Calculated properties

formula  system  theory  remark  change in ionisation energy from the bare film (from the bulk band edge, mean of both faces) [eV]
slab model of the orthorhombic Pca21 HfO₂ (011) surface (free-standing, 4 cation layers)  polar axis c, with 3 H2O taken up on each face and 1 × (H⁺ taken off on the positive face and H⁺ added on the negative face) per 37 Å² cell  HSE06 on r2SCAN+rVV10 geometries  not checked against measurements; the bare film is only metastable; some molecules are loosely bound and turn easily; sensitive to the arrangement of H  0.09
slab model of the orthorhombic Pca21 Hf₀.₅Zr₀.₅O₂ (101) surface (free-standing, 8 cation layers)  polar axis c, Hf and Zr in alternate planes, with 1 × (O added as a peroxide) on each face per 37 Å² cell  HSE06 on r2SCAN+rVV10 geometries  not checked against measurements; the bare film is only metastable; it may have no barrier to the lower form; only metastable  0.79